With DD-r²SCAN, we obtain for a Mg-for-Si substitution (Mg_{Si}) in beta-trisilicon tetranitride (#176) (net spin 1 μB at charge -1 and 0 μB at charge -2) (remark: such barriers missed their lab check, and real ones can be far lower) a Marcus capture barrier (hole capture at charge -2) of 0.29 eV. With HSE06, we obtain for a W interstitial defect (W_{i}) in wurtzite gallium mononitride (net spin 2 μB at charge +2 and 1 μB at charge +1, in a metastable form at charge +2) (remark: other motions may carry the capture; the carrier changes its orbital on the way; such barriers missed their lab check, and real ones can be far lower) a Marcus capture barrier (hole capture at charge +1) of 0.40 eV. With DD-r²SCAN, we obtain for a B interstitial defect (B_{i}) in zinc blende Si0.5Ge0.5 (#216) (an ordered alloy, net spin 1 μB at charge 0 and 0 μB at charge -1, in a metastable form at charge -1) (remark: one charge is never the lowest (negative U); a lower electronic state was found; other motions may carry the capture; such barriers missed their lab check, and real ones can be far lower) a Marcus capture barrier (hole capture at charge -1) of 0.43 eV. Calculations on Sb on Si's site next to interstitial Cl in diamond cubic Si (Fd-3m) (net spin 1 μB at charge +1 and 0 μB at charge 0, in a metastable form at charge +1) with r²SCAN (remark: it has rearranged away from the named sites; one charge is never the lowest (negative U); the pair isn't bound at some charges; such barriers missed their lab check, and real ones can be far lower) yield a Marcus capture barrier (electron capture at charge +1) of 0.32 eV and a Marcus capture barrier (hole capture at charge 0) of 0.01 eV. Calculations on interstitial N in beta-Ga2O3 (C2/m) (net spin 1 μB at charge 0 and 0 μB at charge -1, in a metastable form at charge 0) with r²SCAN (remark: the carrier changes its orbital on the way; the host also self-traps holes; such barriers missed their lab check, and real ones can be far lower) yield a Marcus capture barrier (hole capture at charge -1) of 0.03 eV. Calculations on a Br-for-O substitution (Br_{O}) in corundum (aluminum(III) oxide) (net spin 1 μB at charge +2 and 0 μB at charge +1, in a metastable form at charge +2) with DD-r²SCAN (remark: one charge is never the lowest (negative U); the carrier changes its orbital on the way; one vibration describes it poorly; such barriers missed their lab check, and real ones can be far lower) yield a Marcus capture barrier (hole capture at charge +1) of 0.05 eV. With DD-r²SCAN, we obtain for a Hg-for-Al substitution (Hg_{Al}) in w-aluminium nitride (net spin 2 μB at charge +1 and 1 μB at charge 0) (remark: such barriers missed their lab check, and real ones can be far lower) a Marcus capture barrier (hole capture at charge 0) of 0.09 eV. Calculations on a complex of a H interstitial defect and an As-for-Si substitution (H_{i}–As_{Si}) in α-quartz silicon(IV) oxide (net spin 1 μB at charge +1 and 0 μB at charge 0, in a metastable form at charge +1) with HSE06 (remark: it has rearranged away from the named sites; one charge is never the lowest (negative U); such barriers missed their lab check, and real ones can be far lower) yield a Marcus capture barrier (hole capture at charge 0) of 0.00 eV. With DD-r²SCAN, we obtain for Si on Zr's site in monoclinic ZrO2 (P21/c) (net spin 1 μB at charge +1 and 0 μB at charge 0, in a metastable form at charge 0) (remark: it has rearranged away from the named sites; the carrier changes its orbital on the way; the host also self-traps holes; such barriers missed their lab check, and real ones can be far lower) a Marcus capture barrier (hole capture at charge 0) of 0.00 eV. With r²SCAN, we obtain for a vacant Zr site (Va_{Zr}) in ordered Hf0.5Zr0.5O2 (#7) (net spin 1 μB at charge -1 and 0 μB at charge -2) (remark: from an extrapolated curve; such barriers missed their lab check, and real ones can be far lower) a Marcus capture barrier (electron capture at charge -1) of 0.93 eV. Calculations on a B interstitial defect (B_{i}) in monoclinic hafnium(IV) oxide (net spin 0 μB at charge -1 and 1 μB at charge -2) with r²SCAN (remark: one charge is never the lowest (negative U); the host also self-traps holes; from an extrapolated curve; such barriers missed their lab check, and real ones can be far lower) yield a Marcus capture barrier (hole capture at charge -2) of 1.45 eV. Calculations on a vacant La site (Va_{La}) in hexagonal lanthanum sesquioxide (#164) (net spin 1 μB at charge 0 and 0 μB at charge -1, in a metastable form at charge 0) with HISS (remark: the same atoms are lower as another defect; the host also self-traps holes; such barriers missed their lab check, and real ones can be far lower) yield a Marcus capture barrier (hole capture at charge -1) of 0.00 eV. With HISS, we obtain for a complex of a H interstitial defect and a vacancy (H_{i}–Va_{Ge}) in diamond-cubic germanium (net spin 1 μB at charge 0 and 0 μB at charge -1) (remark: the spin is unsure; a lower electronic state was found; other motions may carry the capture; such barriers missed their lab check, and real ones can be far lower) a Marcus capture barrier (electron capture at charge 0) of 0.23 eV. Calculations on a vacant O site (Va_{O}) in zircon-type hafnium(IV) silicate (net spin 0 μB at charge 0 and 1 μB at charge -1) with DD-r²SCAN (remark: one charge is never the lowest (negative U); the carrier changes its orbital on the way; such barriers missed their lab check, and real ones can be far lower) yield a Marcus capture barrier (electron capture at charge 0) of 0.00 eV. With HSE06, we obtain for Cr on Ga's site in zinc-blende GaAs (F-43m) (net spin 3 μB at charge 0 and 4 μB at charge -1) (remark: such barriers missed their lab check, and real ones can be far lower) a Marcus capture barrier (electron capture at charge 0) of 0.60 eV and a Marcus capture barrier (hole capture at charge -1) of 0.38 eV. Calculations on a N interstitial defect (N_{i}) in wurtzite zinc monoxide (#186) (net spin 1 μB at charge +2 and 2 μB at charge +1, in a metastable form at charge +2) with HSE06 (remark: one charge is never the lowest (negative U); from an extrapolated curve; such barriers missed their lab check, and real ones can be far lower) yield a Marcus capture barrier (electron capture at charge +2) of 0.32 eV and a Marcus capture barrier (hole capture at charge +1) of 0.29 eV.